r2SCAN-L predicts that an arsenic-on-antimony substitution in Sc4C2SbP (space group P-6m2) (substituted fraction x = 1/4) has a density of states within about 0.4 eV of the Fermi level of 0.237 states/eV per atom. HISS gives the (10-10) surface of YAuO2 (space group R-3m) (thickness t = 10.2 Å) a theoretical band gap of 0.0 eV. DFT-HSE06 predicts that the (010) surface of Zr2Pt2Ga (space group C2/c) (5.6 Å film) has a work function of 3.8 eV. DFT-r2SCAN predicts that SrO2 (space group Pnma) has an onset of strong absorption (10 per μm) of 6.568 eV, a reflectance at 589 nm of 6.917 %, a refractive index at 589 nm of 1.714, an extinction coefficient at 589 nm of 0.000, a refractive index at 193 nm of 1.943 and an extinction coefficient at 193 nm of 0.133. HSEsol gives AuCuIn2Sn4 (space group P3m1) a density of states within about 0.4 eV of the Fermi level of 0.416 states/eV per atom. PBEsol+D3 predicts that MgZnO2 (space group P-6m2) has a volume of 11 Å³ per atom. AM05 predicts that the (110) surface of Hf3Se (space group I-4) (15.3 Å film) has a density of states within about 0.2 eV of the Fermi level of 0.792 states/eV per atom. HSE06+D3 predicts that an isolated sheet of Ga2TeS (space group C2/m) (2L) has a cleavage energy of 0.2 J/m². sX-LDA gives the (100) surface of AgTlI2 (space group I4/mcm) (12.3 Å film) an ionization energy of 6.7 eV. DFT-PBEsol predicts that the (100) surface of NpAsS (space group P4/nmm) (7.6 Å film) has a work function of 3.8 eV. DFT-r2SCAN gives Rh substituting for Co in Fe2CoGe (space group F-43m) (1 in 8) a density of states within about 0.4 eV of the Fermi level of 0.569 states/eV per atom, a spin polarisation near the Fermi level of -24.42 %, a net spin moment of the cell of 45.04 μB and a largest spin moment on one atom of 2.824 μB. DFT-PBEsol gives an indium-on-zinc substitution in NiZnAs (space group F-43m) (substituted fraction x = 1/8) a substitution energy of 0.3 eV. r2SCAN+SOC gives a sulfur-on-phosphorus substitution in rock-salt ScP (space group Fm-3m) (substituted fraction x = 1/27) (remark: doubtful: it includes the strain energy of another functional's geometry) a substitution energy of -1.6 eV. N12-SX predicts that a thin film exposing the (11-20) face of KBaBi (around 12 Å in thickness) has an electron affinity of 2.1 eV. OFR2 gives a zirconium-on-titanium substitution (site 2 of 2) in Ti4TaV3C4 (space group R3m) (substituted fraction x = 1/8) a density of states within about 0.4 eV of the Fermi level of 0.784 states/eV per atom. DFT-PBEsol predicts that CaInAs (space group P4/nmm) has a density of states within about 0.2 eV of the Fermi level of 0.316 states/eV per atom. DFT-r2SCAN predicts that IrPdGe2 (space group Pmn2_1) has a formation energy of -0.4 eV per atom. DFT-r2SCAN gives the (1 1 0) surface of HfTa2Mn3 (space group P4/mmm) (thickness t = 6.5 Å) a surface energy of 2.5 J/m². DFT-HSE06 predicts that SrCa8Mg4 (space group C2/m) has a density of states within about 0.4 eV of the Fermi level of 0.780 states/eV per atom. vdW-DF predicts that a silver-on-magnesium substitution (next to 4 Mg and 12 Zn) in Mg3IrZn8 (space group P3m1) (substituted fraction x = 1/9) has a density of states within about 0.4 eV of the Fermi level of 0.236 states/eV per atom. DFT-HSE06 gives the (110) surface of Sc2TiZn3 (space group P4/mmm) (6.9 Å film) a density of states within about 0.2 eV of the Fermi level of 0.735 states/eV per atom. PET-MAD-S 1.6 (machine-learned potential) gives a bismuth-on-mercury substitution in Ag2HgSnSe2Te2 (space group Fmm2) (substituted fraction x = 1/4) a substitution energy of 0.3 eV. DFT-HSE06 predicts that Ti2InGa (space group P4/mmm) has a theoretical band gap of 0.0 eV. DFT-r2SCAN gives a neutral vacant copper site in V2PdCu (space group P4/mmm) (32-atom supercell, referenced to the pure elements) a formation energy of 1.9 eV.